DFT results

crystal  space group  case  theory  remark  result  lab value
zirconium silicate  Cmmm  -  DFT (PBEsol)  -  directional harmonic mean hole mass ⟨1/m_h*⟩⁻¹ 1.683 m0  -
Ag3NO3Se  R3c  under uniaxial strain of +1.5% in the [1-100] direction  vdW-DF3-opt1  doubtful  directional harmonic mean hole mass ⟨1/m_h*⟩⁻¹ 1.508 m0  -
sphalerite zinc telluride  -  [110]–[001] shear strain: +2.4%  PBEsol+D3(BJ)  -  directional harmonic mean hole mass ⟨1/m_h*⟩⁻¹ 0.203 m0; E_strain 1.624 meV per atom; shear stress σ_s 0.806 GPa  unstrained ZnTe (zincblende, F-43m): hole mass = 0.6 m_e
C4H10Cl2N10Zn  C2/c  +3.6% (001) biaxial strain  HSE06+D3  doubtful  directional harmonic mean hole mass ⟨1/m_h*⟩⁻¹ 7.590 m0  -
BNH2  P4_32_12  at p = 1.5 GPa  r2SCAN+D3(BJ)  -  directional harmonic mean hole mass ⟨1/m_h*⟩⁻¹ 6.072 m0  -
C5H6N2O5  P-1  +2.4% (001) biaxial strain  r2SCAN+D3(BJ)  -  directional harmonic mean hole mass ⟨1/m_h*⟩⁻¹ 2.190 m0; E_strain 0.894 meV per atom; mean biaxial stress (tension positive) 0.680 GPa  -
CdGa2SiO6  R3  -  DFT (PBEsol)  doubtful  directional harmonic mean hole mass ⟨1/m_h*⟩⁻¹ 2.082 m0  -
YSiTe3  P-31m  -  r2SCAN+D3(BJ)  doubtful  directional harmonic mean hole mass ⟨1/m_h*⟩⁻¹ 0.411 m0  -